| Crystal | Symmetry | Theory | G-modulus [GPa] | Young's modulus [GPa] | Poisson's ratio σ | Crystal density [g/cm3] | Bulk modulus of elasticity [GPa] | A^U |
|---|---|---|---|---|---|---|---|---|
| Mg3NbRh4 | Pmmm | r2SCAN meta-GGA | 70.2 | 181 | 0.29 | 7.91 | 143 | 0.10 |